Within rev-vdW-DF2, monoclinic ordered Ge0.5Sn0.5Cl2 in C2/m, #12 is found to have a computed smallest direct gap of 2.523 eV.
tetragonal ordered Sc0.5In0.5N in P4/mmm, #123 was studied in GGA-PBEsol, where its volume equals 11.9 Å³/atom.
Within PET-OMat-S+D3(BJ) (machine-learned potential), tetragonal Zr3GeO8 in I-42m, #121 (+1.6% (001) biaxial strain) is found to have an energy relative to the unstrained cell of 8.057 meV/atom and a mean in-plane stress, positive in tension of 7.171 GPa.
Cd4HgS5 in Imm2 (+3% biaxial strain in the (001) plane, other dimensions held) was studied in LDA, where its electron effective mass equals 0.05 m_e.